Formula & Symmetry & System & Functional & Remark & Result & expt. \\
\hline
MnSnO3 & R3c & - & DFT-PBEsol & not the ground state & density of states within about 0.4 eV of the Fermi energy 0.118 states/eV per atom; spin polarisation near the Fermi level 71.41 %; maximum local spin moment 4.286 Bohr magnetons & - \\
wurtzite aluminum arsenide (10$\bar{1}$0) surface & P6$_3$mc, no. 186 & 10.4 Å thick film & DFT-PBE & doubtful: it includes the strain energy of another functional's geometry & surface energy σ 0.6 J/m² & - \\
h-BN-type magnesium oxide (11$\bar{2}$0) surface & - & 7.0 Å thick film & DFT-PBEsol & - & conduction band minimum below the vacuum level 2.3 eV & MgO (Fm-3m): electron affinity 1.2 eV \\
triclinic Y$_2$TaNbO$_7$N & P1, no. 1 & widely separated impurity pair & DFT-r2SCAN & doubtful: it includes the strain energy of another functional's geometry & pair association energy (negative favors association) -0.026 eV & - \\
Bi1 Ge1 Sb1 Te4 & R3m & two-dimensional (2D) nanosheet, 1 layer & r²SCAN+rVV10 & - & enthalpy of formation -0.1 eV/atom & - \\
trigonal Sn$_2$CuAu & P$\bar{3}$m1, no. 164 & - & DFT-PBEsol & doubtful: it includes the strain energy of another functional's geometry & alloy formation enthalpy from the P63/mmc parent compounds SnCu and SnAu -14.58 meV per atom & - \\
rhombohedral Co$_3$In$_2$S$_2$ & R$\bar{3}$m, no. 166 & neutral nitrogen at an interstitial site (N$_\text{i}$), calculated in a cell of 28 atoms & DFT-PBE & - & density of states within about 0.4 eV of the Fermi energy 0.559 states/eV per atom & - \\
tetragonal Ba$_2$SrCaTi$_4$O$_{12}$ & I4/mmm, no. 139 & - & DFT-PBE & doubtful & harmonic mean of the directional hole effective masses 1.163 mₑ & - \\
SnPtS4 & P2/m & sheet, 4 layers & PBE+D3(BJ) & - & ionization potential 5.9 eV & - \\
La3YAl4O12 & Im-3m & - & MACE-MPA-0+D3(BJ) (machine-learned potential) & - & enthalpy of formation -3.5 eV/atom & - \\
Pt2Pd3 & Immm & - & DFT-PBE & - & unit-cell parameter a 2.785 Å; length of lattice vector b 3.964 Å; lattice parameter c 13.93 Å; density 15.33 g/cm^3; average nearest-neighbour interatomic distance 2.780 Å; shortest interatomic distance d$_{min}$ 2.774 Å & - \\
rhombohedral NaLiTaNbO$_6$ & R3, no. 146 & neutral antisite niobium on the sodium sublattice (NbNa), vs. pure elements, 40 atoms/cell & DFT-PBEsol & - & defect formation energy 3.0 eV & - \\
hexagonal MgAu$_2$Al & P6$_3$/mmc, no. 194 & tin at the aluminum position (SnAl), 1 out of 8 & DFT-r2SCAN & - & density of states within about 0.4 eV of the Fermi energy 0.208 states/eV per atom & - \\
trigonal Ga$_3$AlAs$_4$ (11$\bar{2}$0) surface & P3m1, no. 156 & 10.0 Å thick film & HSE06@PBE & - & computed E$_g$ (direct) 2.062 eV & Ga0.75Al0.25As (alloy, F-43m): band gap 1.81 eV (film, 300 K, direct, reflectivity) \\
monoclinic Cd$_3$In$_2$SnO$_8$ & Cm, no. 8 & - & MACE-MPA-0 (machine-learned potential) & - & modulus of rigidity (Hill average) 30.89 GPa; Young's modulus (Voigt–Reuss–Hill average) 85.19 GPa; highest Γ-point phonon frequency of the simulation cell 605.8 cm-1; ν (Hill average) 0.379; isotropic aggregate V$_P$ 4.939 km s⁻¹; speed of sound (shear waves, polycrystal) 2.181 km s⁻¹ & - \\
trigonal HfTa$_2$C$_3$ & P$\bar{3}$m1, no. 164 & - & DFT-PBE & without LO-TO splitting & highest-frequency Γ mode without LO–TO splitting 648 cm-1 & - \\